First-principles data

| Compound | Symmetry | System | Functional | Remark | Result | expt. |
|---|---|---|---|---|---|---|
| RbZnP | P6₃/mmc, hexagonal | - | DFT-PBEsol | doubtful | mean electronic relative permittivity 8.415; long-wavelength refractive index (mean over directions) 2.901 | - |
| Nb₂CoIrSi₂ | P4̄m2, tetragonal | m/n superlattice, m = 1, n = 1 | DFT-PBEsol | doubtful | mean electronic relative permittivity 22.39; long-wavelength refractive index (mean over directions) 4.732 | - |
| LiLuPdSi | F4̄3m, cubic | - | DFT-PBEsol | doubtful | mean electronic relative permittivity 19.91; long-wavelength refractive index (mean over directions) 4.462 | - |
| ordered KBr₀.₅Cl₀.₅ | P4/nmm, tetragonal | m/n superlattice, m = 2, n = 2 | DFT-r2SCAN | - | mean electronic relative permittivity 2.347; long-wavelength refractive index (mean over directions) 1.532; birefringence (extraordinary less ordinary index) -0.002 | - |
| KCl | - | - | DFT-PBEsol | - | mean electronic relative permittivity 2.383; long-wavelength refractive index (mean over directions) 1.544; birefringence (extraordinary less ordinary index) 0.000 | electronic permittivity 2.19 (NaCl type, optical frequency), refractive index 1.49 (at 1064 nm) |